orthorhombic BaRh2Ga5 (Immm, no. 71) by r²SCAN -> number of 4p electrons per gallium atom in filled states 2.1, Ga 4p-band center vs. E_F (occupied states) -3.17 eV
orthorhombic HfPdSb (Pnma, no. 62) by r²SCAN -> stiffness coefficient c44 48.6 GPa, stiffness coefficient c55 11.0 GPa, stiffness coefficient c66 20.2 GPa
hexagonal SrCuZn (P-6m2, no. 187) by r²SCAN -> Im ε_inter at ħω = 3 eV 4.6, Im ε_inter at ħω = 5 eV 2.0
Y2FeNpO8 (Cmmm) by r2SCAN+U -> spacing between the uppermost valence band and the next one of like spin 0.02 eV
NaSbBr2Cl4 (P42/m) by r2SCAN+rVV10 -> m*_DOS (electrons) 1.6 mₑ, effective density of states in the conduction band at 300 K 5.3e+19 cm⁻³, energy separation to the next conduction band 0.02 eV, effective hole mass 8.6 mₑ, m_dh* 13 mₑ, VB effective density of states at 300 K 1.2e+21 cm⁻³
rhombohedral Zr5CN4 (R-3m, no. 166) by r²SCAN -> average Zr Bader charge 2.00 e, average C Bader charge -2.16 e, average N Bader charge -1.96 e
tetragonal CsAuBr2F (I4/mmm, no. 139) by r2SCAN+rVV10 shifted to the HSE06 gap -> energy at which direct absorption first reaches 10 per micrometre 0.45 eV, ideal solar conversion efficiency of a 0.5 micron thick PV cell without phonon-assisted absorption 11.2 %
orthorhombic K2PO2N (Cmcm, no. 63) by r2SCAN shifted to the HSE06 gap -> n_a(589 nm) 1.62, n (E ∥ b, λ = 589 nm) 1.64, n_c(589 nm) 1.69